First-principles data

FeSb2Tb6 in #189 by r2SCAN+rVV10 -> electrons per atom (filled shells, Tb 5d) 2.2, band centre from the Fermi level (filled shells, Tb 5d) -1.69 eV, electrons per atom (filled shells, Fe 3d) 6.6, band centre from the Fermi level (filled shells, Fe 3d) -2.61 eV, electrons per atom (filled shells, Sb 5s) 1.5, band centre from the Fermi level (filled shells, Sb 5s) -9.79 eV
BaHLi2P in #63 by r2SCAN -> electrons per atom (filled shells, Ba 5p) 6.0, band centre from the valence band top (filled shells, Ba 5p) -13.37 eV, electrons per atom (filled shells, P 3p) 5.0, band centre from the valence band top (filled shells, P 3p) -1.35 eV, electrons per atom (filled shells, H 1s) 1.6, band centre from the valence band top (filled shells, H 1s) -3.40 eV